Computed values

crystal & space group & theory & result \\
\hline
Cd2TeI3 & No. 14 & hybrid DFT (HSE06) & calculated least direct gap 2.78 eV \\
ordered AlAs0.5P0.5 & No. 115 & hybrid DFT (HSE06) & calculated least direct gap 2.12 eV; calculated band gap with spin-orbit coupling 1.84 eV \\